Calculated properties

According to rev-vdW-DF2, the reaction B2* → 2 B* on Mo(321) has a B-B distance in the transition state (breaking bond) of 3.93 Å, a magnitude of the transition state's imaginary frequency (rigid slab) of 177 cm-1, a net Bader charge on the adsorbate in the transition state of -1.41 e and a zero-point correction to the forward barrier of -0.04 eV.